Simulation summary

BaAg2Au4 [No. 139] / r2SCAN / PDOS(EF) of barium 5d orbitals per eV per atom of Ba: 0.45 / PDOS(EF) of silver 4d orbitals per eV per atom of Ag: 0.077 / PDOS(EF) of gold 5d orbitals per eV per atom of Au: 0.066
C6H20Br2N2O2 [P-1] / r2SCAN+rVV10 / elastic tensor component C45: -0.1 GPa / elastic tensor component C46: -0.5 GPa / elastic tensor component C56: -1.4 GPa
LaPt3Al5 [No. 62] / r2SCAN / number of 5d electrons per lanthanum atom in filled states: 2.2 / mean energy of the filled lanthanum 5d states measured from the Fermi level: -2.68 eV / number of 4f electrons per lanthanum atom in filled states: 0.2 / mean energy of the filled lanthanum 4f states measured from the Fermi level: -2.08 eV / number of 5d electrons per platinum atom in filled states: 9.0 / mean energy of the filled platinum 5d states measured from the Fermi level: -4.20 eV
C12H17MnN3 [P-1] / r2SCAN+rVV10 / average volume per atom: 8.8 A^3/atom
Cs2CN2 [No. 71] / r2SCAN+rVV10 / number of 5p electrons per cesium atom in filled states: 5.9 / DOS-weighted average of E − E_VBM over occupied Cs 5p states: -8.42 eV / number of 2p electrons per carbon atom in filled states: 2.1 / DOS-weighted average of E − E_VBM over occupied C 2p states: -4.29 eV / number of 2p electrons per nitrogen atom in filled states: 4.1 / DOS-weighted average of E − E_VBM over occupied N 2p states: -2.48 eV
UTi3S8 [No. 12] / r2SCAN+rVV10 / average volume per atom: 21.6 A^3/atom
NaVMoO6 [No. 8] / r2SCAN shifted to the HSE06 gap / optical absorption edge at 1 μm⁻¹ (direct transitions only): 4.28 eV / theoretical absorption onset energy minus bandgap: 0.03 eV / optical absorption edge at 10 μm⁻¹ (direct transitions only): 4.58 eV / direct-transition absorption coefficient α(589 nm): 0.00 per μm / ideal solar cell efficiency for a 0.5 μm thick absorber with direct absorption only: 0.0 %
Ca2ScPd5Zn2 [No. 127] / r2SCAN / ρλ figure of merit along the worst transport axis: 24.4 ×10⁻¹⁶ Ω m²
Sc3Pt2Si4 [C2/m] / r2SCAN / C_abs/V of a small sphere in water (400–700 nm): 16 μm²/μm³ / C_abs/V of a small sphere in water (700–1350 nm): 5.1 μm²/μm³
Cs4V2O7 [No. 12] / r2SCAN / E(VB) − E(VB−1): 0.00 eV
C12H17FN2O3 [P-1] / r2SCAN+rVV10 / elastic tensor component C11: 22.1 GPa / elastic tensor component C12: 10.3 GPa / elastic tensor component C13: 9.8 GPa / elastic tensor component C22: 21.5 GPa / elastic tensor component C23: 11.0 GPa / elastic tensor component C33: 20.4 GPa
MgAu3Zn2 [No. 65] / r2SCAN / shortest Au–Zn bond length: 2.68 Å / shortest Mg–Au bond length: 2.78 Å
Mn3Rh2Te8 [No. 12] / r2SCAN+rVV10 / net spin magnetic moment including spin–orbit interaction: 11.29 μB per formula unit
hexagonal La(OH)3 [No. 176] / r2SCAN / electron effective mass: 0.65 m₀
Ti2FeRu [No. 225] / r2SCAN / reflectivity at 450 nm: 62 % / reflectivity at 550 nm: 60 % / reflectivity at 633 nm: 60 % / reflectivity at 650 nm: 60 %
ZrTiMoRh [P4mm] / r2SCAN / interband ε2 at 0.5 eV: 80 / interband ε2 at 0.75 eV: 68 / interband ε2 at 1 eV: 53 / interband ε2 at 1.25 eV: 38 / interband ε2 at 1.5 eV: 32 / interband ε2 at 2 eV: 27